Calculated properties

Crystal, Symmetry, Case, Method, E_surf [J m⁻²]
cubic AcO, "Fm3̄m, No. 225", (311) surface plane, PBE, 0.61